interstitial hydrogen in low-density amorphous InGaZnO₄ (5.24 g/cm³), 168-atom sample no. 8, Fermi level at the conduction band minimum, against ½H2 / DD-PBE0 (remark: a learned potential made the glass; the activation energy is too high, to judge by measurements) / lowest formation energy plus long-range migration barrier (charge +1): 0.89 eV